Task: estimate the r2SCAN ΔSCF result for an oxygen divacancy in α-SnO (charge 0, atom: Sn with 2 O at 2.30 to 2.33 Å, 2.1 Å from the defect) (remark: such values missed their lab check, which had only other elements).
Answer: initial-state part of the Sn 3d shift (relative to the perfect crystal) -0.20 eV